Simulation summary

Within DFT (PBEsol), Be₃MnAu₃Hg in R3, #146 ((0001) biaxial strain, ε = +3%) is found to have a lattice constant a of 7.294 angstrom, a c lattice constant of 7.516 angstrom, a crystallographic density D_x of 12.57 g cm⁻³, a mean nearest-neighbour distance of 2.451 angstrom, a shortest Be–neighbor distance in the first coordination shell of 2.371 angstrom and a distance from Be to its farthest first-shell neighbor of 2.840 angstrom.